## V + As system (two neutral atoms in free space), lowest electronic state found, relative to the separate atoms
scalar-relativistic ωB97M-V results
remark: not checked against measurements
interatomic potential at 0.6 Å: 697.1 eV
interatomic potential at 0.7 Å: 419.8 eV
interatomic potential at 0.8 Å: 264.5 eV
interatomic potential at 0.9 Å: 168.1 eV
interatomic potential at 1 Å: 106.8 eV
interatomic potential at 1.1 Å: 67.63 eV